Simulation summary

Compound, Symmetry, System, Method, Remark, Result
SO3 (sulfur trioxide), "P21/c, No. 14", -, DFT-LDA, -, hole mass (harmonic mean over directions) 3.364 m_e
Ca4Fe4P4CN3, I4mm, -, DFT (PBEsol), -, formation energy -0.91 eV per atom
Hf4N3, "C2/m, No. 12", -, PET-MAD-S 1.6 (machine-learned potential), -, lowest optical phonon at the zone centre (negative if imaginary) 110.9 cm⁻¹
PuSi2, I41/amd, -, hybrid DFT (HSE06), not the ground state, density of states within about 0.2 eV of the Fermi level 0.557 states/eV per atom; spin polarisation near the Fermi level 18.74 %; largest spin moment on one atom 4.696 μB
CdHfF6, "P4/mmm, No. 123", "P4/mmm configuration, 33% heteroatomic pairs", hybrid DFT (HSE06), -, theoretical band gap 1.36 eV
Pt12CuNi2, I4/m, -, EAM (force field), -, elastic constant C44 96.35 GPa; Poisson's ratio (Hill average) 0.378; longitudinal speed of sound in a polycrystal 4.335 km/s; transverse speed of sound in a polycrystal 1.922 km/s; elastic Debye temperature 267.1 K
Co2PtTiSi2, "P-4m2, No. 115", -, OFR2, -, formation energy -0.27 eV per atom
MnNb4, "C2/m, No. 12", -, DFT (r2SCAN), -, mean distance from the Mn site to its 14 nearest neighbours 2.938 Å